First-principles data

MACE-MPA-0+D3(BJ) (machine-learned potential) predicts that BiSbTe<sub>3</sub> in P2<sub>1</sub>/m, monoclinic (+1% (001) biaxial strain, out-of-plane dimension fixed) has an E(ε) − E(0) of 1.795 meV atom⁻¹ and a half-trace of the in-plane stress tensor (compression negative) of 0.853 GPa.
LAK predicts that Ti2NbTa2C5 in R3m (-1% uniaxial strain along [0001]) has a D(E) averaged from about 0.2 eV below to about 0.2 eV above E<sub>F</sub> of 0.283 states/eV per atom.
GFN1-xTB (tight binding) predicts that 6H-SiC (ε<sub>biax</sub> = -1% in the (0001) plane) has a theoretical minimum direct band gap of 2.947 eV. In experiments on unstrained SiC (3C, F-43m), the smallest direct gap is 6.0 eV (298 K).
DFT-PBEsol gives ZrPd<sub>3</sub>Si<sub>3</sub>Ge in Pm, monoclinic a theoretical bandgap energy of 0.00 eV.
PET-OMAD-S (machine-learned potential) gives HfMo<sub>3</sub>N<sub>4</sub> in P-3m1, trigonal a modulus of rigidity (Hill average) of 181.7 GPa, a Young's modulus (Voigt–Reuss–Hill average) of 458.0 GPa, an elastic stiffness constant C<sub>11</sub> of 482.2 GPa, an elastic stiffness constant C<sub>12</sub> of 197.8 GPa, an elastic stiffness constant C<sub>13</sub> of 221.7 GPa and an elastic stiffness constant C<sub>33</sub> of 657.9 GPa.
r²SCAN+D4 gives cubic perovskite BiAlO<sub>3</sub> (at 2.5 GPa) a theoretical bandgap energy of 1.97 eV.
rev-vdW-DF2 gives MoNbS<sub>4</sub> in P-6m2, hexagonal (ε<sub>biax</sub> = +2.4% in the (0001) plane) a mean atomic volume of 19.5 Å³/atom.
PET-OMAD-S (machine-learned potential) gives ordered Cd<sub>0.8</sub>Zn<sub>0.2</sub>O in R-3m, rhombohedral (ε<sub>biax</sub> = -0.8% in the (0001) plane) a mean atomic volume of 12.2 Å³/atom.